Calculated properties

| Compound | System | Method | Remark | Net Bader charge on the adsorbate [e] | Work function change on adsorption [eV] | Highest harmonic wavenumber of the adsorbate [cm-1] |
|---|---|---|---|---|---|---|
| atomic H adsorbed on Ru(10-15) precovered with 8.9 O per nm² | 1.35 nm² cell | rev-vdW-DF2 | the search may have missed a lower arrangement of the layer | -0.17 | 0.00 | 1271 |